DFT results

| Crystal | Symmetry | Case | expt. | Functional | Result |
|---|---|---|---|---|---|
| NaTaO3 (sodium tantalate) | #148 | - | NaTaO3 (perovskite, Pnma): band gap = 4.0 eV (approximate) | DFT-HSE06 | computed minimum direct band gap 6.354 eV |
| ZrRhAuZn | I-4m2 | - | - | MACE-MPA-0 (machine-learned potential) | min. optical phonon freq. at Γ (imag. as negative) 101.3 1/cm |
| CoMgRuSi | #216 | - | - | DFT-r2SCAN | crystallographic density D_x 7.204 g/cc; mean NN distance 2.515 Å; cell length a 5.807 Å; average distance from the Co site to its 8 nearest neighbors 2.515 Å |
| CdIn2GeO6 | R-3 | - | - | DFT-PBEsol | hole effective mass m_h* harmonically averaged over directions 1.618 m_0; isotropic shear modulus μ (Hill approximation) 63.29 GPa; Hill-averaged Young's modulus 165.5 GPa; elastic stiffness constant C11 280.3 GPa; elastic stiffness constant C12 135.0 GPa |
| Cd2MgO6W | #146 | - | - | DFT-PBEsol | mean atomic volume 11.6 Å³ per atom |
| Ba2ZnIn | P4/mmm | - | - | DFT-PBEsol | average DOS within approximately ±0.2 eV of the Fermi level 0.716 states/eV per atom; average Fermi velocity 4.193 10⁵ m/s; isotropic shear modulus μ (Hill approximation) 16.32 GPa; Hill-averaged Young's modulus 40.24 GPa; elastic stiffness constant C11 51.49 GPa; elastic stiffness constant C12 5.62 GPa |
| Cu2STe | #115 | - | - | DFT-PBEsol | elastic stiffness constant C13 75.78 GPa; elastic stiffness constant C33 103.1 GPa; elastic stiffness constant C44 21.53 GPa; Drude plasma energy ħω_p averaged over directions 4.826 eV; Drude ħω_p (ab-plane component) 5.323 eV; ω_p ∥ c 3.631 eV |
| CSnTiZr | #187 | - | - | DFT-r2SCAN | crystallographic density D_x 6.798 g/cc; mean NN distance 2.415 Å; cell length a 3.273 Å; lattice constant c 14.21 Å; average distance from the Ti site to its 3 nearest neighbors 2.165 Å |
| tetragonal PbTiO3 | P4mm | +4.5% biaxial strain in the (110) plane, other dimensions held | - | SCAN+rVV10 | strain energy 33.85 meV atom⁻¹; direction-averaged in-plane stress σ_ip (positive for tension) 9.039 GPa |
| AgInCl4 | I-4 | at 1.5 GPa | - | AK13 | computed energy band gap 3.69 eV |
| ZnO (zinc oxide) | #156 | +2.4% (0001) biaxial strain, out-of-plane dimension fixed | - | DFT-PBEsol | strain energy 13.35 meV atom⁻¹; direction-averaged in-plane stress σ_ip (positive for tension) 7.229 GPa |
| AgTiZr | #129 | - | - | r2SCAN+SOC | average DOS within approximately ±0.2 eV of the Fermi level 0.616 states/eV per atom |